DFT results

Crystal, Symmetry, Method, Formation enthalpy [eV/atom]
AcPtSb, "F-43m, cubic", DFT-r2SCAN, -1.17
TaNbS6, "Pm, monoclinic", DFT-PBE, -0.78